First-principles data

Rb₆CdBr₈ [Fm3̄m]; r2SCAN+rVV10 shifted to the HSE06 gap; refractive index at long wavelengths: 1.62; electronic permittivity: 2.62; refractive index at 589 nm: 1.65; Abbe number: 33; onset of direct absorption at 1 per μm: 4.76 eV; calculated onset above band gap: 0.15 eV
ordered PbI₁.₅Cl₀.₅ [P3̄m1]; r2SCAN+rVV10; field gradient Vzz (I): 3.49 ×10²¹ V/m²; field gradient's asymmetry (I): 0.96; quadrupole coupling size (I): 58.0 MHz; highest NQR line (I): 15.4 MHz; field gradient Vzz (Cl): -3.22 ×10²¹ V/m²; field gradient's asymmetry (Cl): 0.00
La₂YRh₄As₃ [P4̄m2]; r²SCAN; volume: 19.7 Å³/atom
CsK₂TlI₄ [P2/m]; HSE; calculated least direct gap: 4.31 eV; calculated band gap with spin-orbit coupling: 3.82 eV; calculated least direct gap with spin-orbit coupling: 3.88 eV
Ag₄Te₃Se₂ [C2/m]; r2SCAN+rVV10; interband ε2 (3 eV): 7.9; interband ε2 (5 eV): 6.4
Tl₂SnTeS₅ [Cmc2₁]; r2SCAN+rVV10; energy above hull: 41 meV/atom; cohesive energy: 3.22 eV/atom; density: 5.67 g/cm³; formation energy with spin-orbit coupling: -0.284 eV/atom
Ba₃U₂PuO₉ [C2/m]; r2SCAN+U; electrons per atom (filled shells, Ba 5p): 5.9; band centre from the valence band top (filled shells, Ba 5p): -14.65 eV; electrons per atom (filled shells, U 6d): 1.6; band centre from the valence band top (filled shells, U 6d): -5.96 eV; electrons per atom (filled shells, U 5f): 2.7; band centre from the valence band top (filled shells, U 5f): -2.94 eV
Zr3PdPt2In3 [P-62m]; r²SCAN; electrons per atom (filled shells, Zr 4d): 2.9; band centre from the Fermi level (filled shells, Zr 4d): -2.66 eV; electrons per atom (filled shells, Pd 4d): 9.2; band centre from the Fermi level (filled shells, Pd 4d): -3.99 eV; electrons per atom (filled shells, Pt 5d): 8.9; band centre from the Fermi level (filled shells, Pt 5d): -4.10 eV